When the reaction Ta(NtBu)(NMe2)3 → C10H26N4Ta* + H* (by C-H scission; Ta(NtBu)(NMe2)3 = (tert-butylimido)tris(dimethylamido)tantalum) at a full inhibitor layer of butanethiol (bound by BuSH → C4H9S* + ½ H2; 5.9 per nm²) on bare Mo(110) surface (supercell area of 1.54 nm²) is calculated with r2SCAN+rVV10 (remark: not checked against measurements; from a constrained structure, not a true saddle; the inhibitors move aside, over an unknown barrier), the ΔE‡ relative to the separated reactants is 5.89 eV, the energy barrier with respect to the adsorbed state is 6.55 eV and the transition-state destabilization by the inhibitor (positive if raised), inhibited minus uninhibited surface at their respective best sites is 9.39 eV.

When the reaction O-H* + Hf(NMe2)4 → O-Hf(NMe2)3* + HNMe2 (Hf(NMe2)4 = tetrakis(dimethylamido)hafnium) at a full inhibitor layer of butyl(dimethylamino)dimethylsilane (bound by SiMe2(nBu)(NMe2) + H* → SiC6H15* + C2H7N; 2.5 per nm²) on amorphous HfO₂ surface bearing 6.7 OH groups per nm² (at a gas pressure of 10 Pa, in a 1.19 nm² simulation cell) is calculated with transition-state theory on HSE06-D3(BJ)//r2SCAN+rVV10 (remark: not checked against measurements; a surface atom is drawn up, over an unknown barrier; an unconfirmed saddle; one patch of a glass that a learned potential made; the separated products may be too high; with estimated vibrations), the log10 of the net rate per site in s⁻¹ at 150 °C, ignoring competing reactions is -31.6, the log10 of the net rate per site in s⁻¹ at 250 °C, ignoring competing reactions is -26.6 and the log10 of the net rate per site in s⁻¹ at 350 °C, ignoring competing reactions is -23.2.